First-principles data

r²SCAN+rVV10 predicts that Cu₅Sn₂Te₇ (C2, no. 5) has a shear modulus of 21 GPa and a Young's modulus of 56 GPa.
r²SCAN+rVV10 predicts that S₄N₂ (tetrasulfur dinitride) (P4₂nm, no. 102) has a density of 2.23 g/cm³, an energy above competing phases of 439 meV/atom and a cohesive energy of 3.23 eV/atom. Measurements on S4N2 (phase not stated) find a density of 2.21 g/cm³.
r²SCAN predicts that CsLi₂Cl₃ (Pbcn, no. 60) has a formation energy of -2.15 eV per atom.
r²SCANh gives LiCu₇Ge₈O₈N₈ (Cm, no. 8) a formation energy of -0.71 eV per atom.
the study of a defect (r²SCAN, along one configuration coordinate) predicts that a Pt-on-Cu substitution in Cu₆Zn₃Sn₃Se₄S₈ (Cm, no. 8) has a width of the defect's emission band at half its height, at 300 K of 0.17 eV.
RPBE predicts that a (201̄)-oriented surface of La₂IrZn₃ (Cm, no. 8) has an adsorption energy of C by RPBE of 2.18 eV.
HSE predicts that Pr₂W₂O₉ (P2₁/c, no. 14) has a formation energy of -2.78 eV per atom.
r²SCAN predicts that Ba₄NiRe₂O₁₂ (R3m, no. 160) has a formation energy of -2.45 eV per atom.
r²SCAN+rVV10 predicts that TlAs (P4/nmm, no. 129) has a net magnetic moment of 0.00 μB per atom.
r²SCAN+rVV10 gives arsenopyrite-type RuAsS an elongation of the equilibrium shape of 1.03, a flatness of the equilibrium shape of 1.27, a share of the equilibrium shape on its main form of face of 32 %, a mean surface energy of the equilibrium shape of 1.53 J/m², a formation energy of a 5 nm particle of -0.417 eV per atom and a sphericity of the equilibrium shape of 0.90.
r²SCAN gives Zr₆CoSn₂ (P6̄2m, no. 189) a formation energy of -0.45 eV per atom.
r²SCAN+rVV10 gives Ni2TaGa (Fm-3m) a bulk modulus of 221 GPa.
r²SCAN+rVV10 gives tetragonal BaTiO3 (P4mm) an electrons' distance to the next band at their edge of 0.38 eV, a holes' least distance to the next band, among the states near their edge of 0.16 eV, a hole mass in the lightest direction of 1.06 mₑ, a distance from the holes' edge to the other spin's of 0.00 eV and a holes' distance to the next band at their edge of 0.26 eV.
the study of doping limits (r²SCAN, against HSE06's band edges) gives BaZn₂O₃ (Cmc2₁, no. 36) a p-type doping limit above the valence-band top of 0.43 eV, a n-type doping limit below the conduction-band bottom of 0.25 eV and a lower doping limit of 0.25 eV.
G₀W₀@r²SCAN predicts that Ba2GeSi3O10 (P21) has a computed band gap by G0W0 of 7.54 eV.
r²SCAN+rVV10 predicts that the (101) surface of AgHgSbSe2 (P21/m) (remark: the crystal distorts in a learned potential) has a semilocal electron affinity of 4.03 eV and a semilocal ionisation energy of 4.32 eV.
r²SCAN+U predicts that Na4CoO3 (Cc) has a shear modulus of 22 GPa and a Young's modulus of 58 GPa.
r²SCAN gives Ca₃Al₂O₆ (tricalcium aluminate) (R3̄, no. 148) a shear modulus of 57 GPa and a Young's modulus of 146 GPa. In experiments on Ca3Al2O6 (Pa-3), the Young's modulus is 145 GPa.
r²SCAN gives a (111)-oriented surface of ZrPd₂Cu (I4/mmm, no. 139) a surface energy of 1.96 J/m².
GGA-PBEsol predicts that ZrNbSb (I4/mmm, no. 139) has a bulk modulus of 139 GPa.
RPBE gives a (001)-oriented surface of HoTiGe (P4/nmm, no. 129) an adsorption energy of O by RPBE of -1.294 eV.
r²SCAN+U gives CaV₃O₅ (P2₁/m, no. 11) a formation energy of -2.64 eV per atom.
DD-RSH-CAM with spin-orbit coupling predicts that ScIn₃S₆ (I4₁/amd, no. 141) has a computed band gap of 2.20 eV.
r²SCAN gives La₃SnO₆ (R3̄, no. 148) a computed least direct gap of 2.69 eV.
r²SCAN gives Y4HfN5 (Immm) a density of 7.22 g/cm³, an energy above competing phases of 21 meV/atom, a cohesive energy of 6.64 eV/atom and a states at Fermi level of 0.14 per eV per atom.
r²SCAN+rVV10 predicts that Ag₂HgSiSe₄ (Pc, no. 7) has a density of 6.24 g/cm³, an energy above competing phases of 14 meV/atom and a cohesive energy of 3.14 eV/atom.
the study of a defect (r²SCAN, against HSE06's band edges) predicts that interstitial H in SrIn₂P₂ (P6₃/mmc, no. 194) has a defect's formation energy in mid-gap, under the growth that favours it of 1.57 eV.
r²SCAN gives CaNb₂O₆ (calcium metaniobate) (C2/m, no. 12) a shear modulus of 52 GPa and a Young's modulus of 133 GPa.
r²SCAN predicts that Hf₂₇C₁₈N₁₀ (P3m1, no. 156) (without spin polarization) has a computed band gap of 0.00 eV.
r²SCANh gives ZnBeO₂ (I4̄2d, no. 122) a computed least direct gap of 4.34 eV, a density of 4.96 g/cm³ and an energy above competing phases of 46 meV/atom.
r²SCAN predicts that a (12̄1)-oriented surface of Be₁₅VO₁₆ (P1, no. 1) (remark: may be polar) has a surface energy of 1.26 J/m².
r²SCAN gives MnIn₈V₇O₃₂ (Fmm2, no. 42) a computed band gap of 1.68 eV.